crystal & space group & method & remark & result \\
\hline
VFeRuAl & F-43m & HSE06 + SOC & - & undoped Seebeck coefficient at 300 K -453 uV/K; undoped Seebeck coefficient at 600 K -229 uV/K; undoped Seebeck coefficient at 900 K -140 uV/K \\
AgIn3As2S2 & P-4m2 & HSE06 + SOC & - & a-axis Seebeck coefficient αa (undoped, T = 600 K) -426 uV/K; a-axis Seebeck coefficient αa (undoped, T = 900 K) -279 uV/K; undoped thermopower at 600 K with ∇T along c -490 uV/K; undoped thermopower at 900 K with ∇T along c -340 uV/K \\
Sb2SeS2 & C2/m & HSE06 + SOC & - & Seebeck coefficient α (undoped, direction of maximum σ, T = 600 K) -318 uV/K; 600 K undoped thermopower along the axis of third-highest σ -749 uV/K \\
La4As2O4S5 & P1 & r²SCAN + SOC & - & Seebeck coefficient α (undoped, direction of maximum σ, T = 900 K) -26 uV/K; intrinsic S at T = 900 K along the principal axis with the second-largest σ -680 uV/K; 900 K undoped thermopower along the axis of third-highest σ -258 uV/K \\
MgSb4Se7 & C2/m & HSE06 + SOC & - & 300 K undoped thermopower along the axis of third-highest σ -4 uV/K; 600 K undoped thermopower along the axis of third-highest σ 30 uV/K \\
GaAlTe2 & P-6m2 & r²SCAN + SOC & The undoped crystal's own electrons and holes change the coefficient by 10 μV/K or more up to 10¹⁸ per cm³ at 900 K, and the second set's often at heavier doping and lower temperature too. Those values hang on the gap, and on giving electrons and holes the same relaxation time. r2SCAN usually makes a gap too narrow. HSE06 gives these bands a gap of 1.10 eV & undoped Seebeck coefficient at 900 K 6 uV/K \\
Sr3Ga2P4 & Pnnm & r²SCAN + SOC & The undoped crystal's own electrons and holes change the coefficient by 10 μV/K or more up to 10¹⁹ per cm³ at 900 K, and the second set's often at heavier doping and lower temperature too. Those values hang on the gap, and on giving electrons and holes the same relaxation time. r2SCAN usually makes a gap too narrow. HSE06 gives these bands a gap of 1.20 eV & Sb (undoped, 900 K) 235 uV/K \\
Y3PO3 & C2/m & r²SCAN + SOC & - & 900 K undoped thermopower along the axis of third-highest σ -67 uV/K \\
ZrCuSiAs & P4/nmm & r²SCAN + SOC & The undoped crystal's own electrons and holes change the coefficient by 10 μV/K or more up to 10²¹ per cm³ at 300 K, up to 10²¹ at 600 K and up to 10²¹ at 900 K, and the second set's often at heavier doping and lower temperature too. Those values, of which some even have their sign reversed, hang on the overlap, and on giving electrons and holes the same relaxation time. r2SCAN can close a real gap. HSE06 gives these bands no gap & a-axis Seebeck coefficient αa (undoped, T = 300 K) -7 uV/K; undoped thermopower at 600 K with ∇T along c -1 uV/K; undoped thermopower at 900 K with ∇T along c -1 uV/K \\
ZnSiP & C2/m & HSE06 + SOC & - & undoped Seebeck coefficient at 300 K -58 uV/K \\
Ca3BN3 & P4/mmm & HSE06 + SOC & - & undoped Seebeck coefficient at 600 K -340 uV/K \\
Bi3Te2S & P-3m1 & HSE06 + SOC & - & a-axis Seebeck coefficient αa (undoped, T = 300 K) 73 uV/K; a-axis Seebeck coefficient αa (undoped, T = 600 K) 29 uV/K; a-axis Seebeck coefficient αa (undoped, T = 900 K) 7 uV/K; undoped thermopower at 300 K with ∇T along c -29 uV/K; undoped thermopower at 600 K with ∇T along c -140 uV/K; undoped thermopower at 900 K with ∇T along c -163 uV/K \\
BaYCuSe3 & Cmcm & r²SCAN + SOC & The undoped crystal's own electrons and holes change the coefficient by 10 μV/K or more up to 10¹⁸ per cm³ at 900 K, and the second set's often at heavier doping and lower temperature too. Those values hang on the gap, and on giving electrons and holes the same relaxation time. r2SCAN usually makes a gap too narrow. HSE06 gives these bands a gap of 1.68 eV & undoped thermopower at 600 K with ∇T along c -9 uV/K \\
ZrAl8C7 & R-3m & r²SCAN + SOC & The undoped crystal's own electrons and holes change the coefficient by 10 μV/K or more up to 10²⁰ per cm³ at 300 K, up to 10²¹ at 600 K and up to 10²¹ at 900 K, and the second set's often at heavier doping and lower temperature too. Those values, of which some even have their sign reversed, hang on the overlap, and on giving electrons and holes the same relaxation time. r2SCAN can close a real gap. HSE06 gives these bands a gap of 0.30 eV & undoped thermopower at 300 K with ∇T along c 65 uV/K; undoped thermopower at 600 K with ∇T along c 121 uV/K; undoped thermopower at 900 K with ∇T along c 188 uV/K \\
ReGaSi & P4/nmm & r²SCAN + SOC & The undoped crystal's own electrons and holes change the coefficient by 10 μV/K or more up to 10¹⁸ per cm³ at 300 K, up to 10¹⁹ at 600 K and up to 10²⁰ at 900 K, and the second set's often at heavier doping and lower temperature too. Those values hang on the gap, and on giving electrons and holes the same relaxation time. HSE06 gives these bands a gap of 0.63 eV & undoped Seebeck coefficient at 900 K 5 uV/K \\
ordered BaTe0.5Se2.5 & Cm & r²SCAN + SOC & The undoped crystal's own electrons and holes change the coefficient by 10 μV/K or more up to 10¹⁸ per cm³ at 600 K and up to 10¹⁹ at 900 K, and the second set's often at heavier doping and lower temperature too. Those values, of which some even have their sign reversed, hang on the gap, and on giving electrons and holes the same relaxation time. r2SCAN usually makes a gap too narrow. HSE06 gives these bands a gap of 0.99 eV & Seebeck coefficient α (undoped, direction of maximum σ, T = 300 K) 32 uV/K; intrinsic S at T = 300 K along the principal axis with the second-largest σ 51 uV/K \\